DFT results

DFT (PBEsol) run on CdHg4STe4 (space group Imm2), on the lattice of MgHg4STe4 finished: softest optical mode frequency at q = 0 (negative if unstable) = 12.25 cm^-1
DFT (PBEsol) run on cubic Ti3HfCN3 (space group Pm-3m) finished: ΔH_f = -1.72 eV atom⁻¹
PET-OMAD-S (machine-learned potential) run on rhombohedral Zn2Be2MgTe5 (space group R3m) finished: Voigt–Reuss–Hill shear modulus = 23.08 GPa, Young's modulus (Voigt–Reuss–Hill average) = 59.74 GPa, elastic stiffness constant C11 = 82.45 GPa, elastic stiffness constant C12 = 30.23 GPa, elastic stiffness constant C13 = 27.63 GPa, elastic stiffness constant C33 = 100.7 GPa
AM05 run on tetragonal V2SiSb3 (space group P-4m2), using the Ti2SiSb3 cell parameters finished: density of states N(E) averaged over approximately E_F ± 0.2 eV = 0.700 states/eV per atom
PET-OMat-S (machine-learned potential) run on tetragonal CrV3 (space group P4/mmm) finished: cell volume per atom = 12.9 Å3/atom
DFT (r2SCAN) run on orthorhombic ZnCd2STe2 (space group Imm2) finished: computed direct gap E_g,dir = 1.034 eV
DFT (LDA) run on monoclinic CdAsS2Br (space group C2/m) finished: hole effective mass (harmonic mean over directions) = 0.804 m_0
hybrid DFT (HSE06) run on In2Ga2AsP2Sb (space group P2) finished: computed bandgap energy = 0.61 eV